Simulation summary

According to LDA, the (110) surface of MgY2S3 in I4/mmm (10.7 Å film) has a work function φ of 2.8 eV. According to HSE06, Ta_Co in fct CoPt (substitution level 1/16) has a near-Fermi-level density of states (DOS, window half-width ≈ 0.4 eV) of 0.313 states/eV per atom, an electron spin polarization in an energy window around E_F of -26.55 %, a total spin moment per cell of 36.58 μB and a largest local spin magnetic moment μ_spin of 2.457 μB. According to r²SCAN, the (100) surface of NaOsO3 in Pnma (10.7 Å film) has an average nearest-neighbour interatomic distance of 1.941 Å, a vertical distance between the film's topmost and bottommost nuclei of 11.41 Å and a shortest interatomic distance of 1.707 Å. At the HSE06 level, Pb2AsI in R3m shows a near-Fermi-level density of states (DOS, window half-width ≈ 0.4 eV) of 0.058 states/eV per atom. According to r2SCAN+SOC, tetragonal NbWMo6 in P4/mmm has a near-Fermi-level density of states (DOS, window half-width ≈ 0.4 eV) of 0.473 states/eV per atom. According to HSE06, Va_Ga[0] (site 1 of 2) in trigonal Ga5AlAs6 in P31m (supercell size: 36 atoms, reference: pure elements) (remark: doubtful: it includes the strain energy of another functional's geometry) has an E_f of 4.2 eV. At the r²SCAN level, Pb substituting for In (next to 4 As) in In2Al5P2As5 in Cm (1 in 6) shows an a of 17.69 Å, a lattice parameter b of 4.053 Å, a cell length c of 10.00 Å, a mean dopant–neighbour distance over the 4 closest atoms of 2.756 Å and a relative change in volume per atom of 0.916 %. At the r²SCAN level, a neutral La interstitial in CaLaNi4Ge2 in P-6m2 (32-atom cell) shows a near-Fermi-level density of states (DOS, window half-width ≈ 0.4 eV) of 0.659 states/eV per atom. According to SevenNet-l3i5 (machine-learned potential), trigonal InSiO3 in P-31m has a formation energy per atom of -2.2 eV/atom. At the r2SCAN+SOC level, Pb_Mo (6-fold site) in monoclinic Mo5Ge3 in C2/c (substitution level 1/20) shows a near-Fermi-level density of states (DOS, window half-width ≈ 0.4 eV) of 0.669 states/eV per atom. At the r2SCAN+rVV10 level, Zn_Cu[0] in hexagonal Sr2CuZn2Sb3 in P63/mmc (48-atom simulation cell) (remark: doubtful: the moment doesn't fit the electron count, so bands are partly filled on this k-mesh) shows a total spin moment per cell of 0.556 μB and a largest local spin magnetic moment μ_spin of 0.062 μB. According to vdW-DF3-opt1, Zr_Y (16-fold site) in monoclinic Y3Cu7Zn2 in C2/m (substitution level 1/9) has a near-Fermi-level density of states (DOS, window half-width ≈ 0.4 eV) of 0.619 states/eV per atom.